* magnesium selenate (MgSeO<sub>4</sub>) in I-4: PBEsol mean electron mass 0.69 electron masses
* MgHg<sub>2</sub>SeTe<sub>2</sub> in Cm: PBEsol energy of formation -0.40 eV per atom
* ZrHf<sub>5</sub>O<sub>6</sub> in P-6: PBEsol density of states within about 0.4 eV of the Fermi level 0.064 states/eV per atom
* barium hexafluoroiridate(IV) (BaIrF<sub>6</sub>) in R-3m: optPBE-vdW net moment 0.12 μB per atom
* GaKSe<sub>2</sub> in I4/mcm, in the KGaPo<sub>2</sub> lattice: r²SCAN theoretical smallest direct gap 1.836 eV
* SnGe7C2 in I-4m2: r²SCAN density of states within about 0.2 eV of the Fermi level 0.167 states/eV per atom
* PbHfS<sub>3</sub>Te in P3m1: rVV10 energy of formation -0.85 eV per atom
* Al<sub>5</sub>GaPAs<sub>5</sub> in P3m1, ε<sub>biax</sub> = +2.4% in the (0001) plane: r²SCAN energy relative to the unstrained cell 13.97 meV/atom, mean in-plane stress, positive in tension 3.993 GPa
* magnesium oxide (MgO) in P3m1, [1-100], [11-20] shear strain component = +3.6%: PBEsol energy relative to the unstrained cell 2.089 meV/atom, shear stress 1.558 GPa
* InMo<sub>2</sub>C in R3m: PET-MAD-S 1.6 (machine-learned potential) elastic constant C44 83.74 GPa, Poisson's ratio (Hill average) 0.292, longitudinal speed of sound in a polycrystal 5.601 km/s, transverse speed of sound in a polycrystal 3.036 km/s, elastic Debye temperature 411.5 K
* Sn<sub>3</sub>Ba<sub>2</sub>O<sub>8</sub> in C2/m, biaxially strained by +1.5% in the (001) plane, cell otherwise fixed: r²SCAN lowest optical phonon at the zone centre (negative if imaginary) 95.09 cm⁻¹
* AgMoZr2 in No. 123: LDA energy of formation -0.13 eV per atom
* V4Se4BrCl3 in Cm: r²SCAN+D3(BJ) volume 21.9 Å³ per atom
* GaAl2SbAs2 in Imm2: PBEsol volume 24.8 Å³ per atom
* HgNaCsF<sub>6</sub> in P312: PBEsol volume 20.9 Å³ per atom
* TlAgTe in P4/nmm: PET-OMat-S (machine-learned potential) energy of formation -0.23 eV per atom [lab value: TlAgTe (Pnma): formation enthalpy = -62.8 kJ/mol (298 K, EMF)]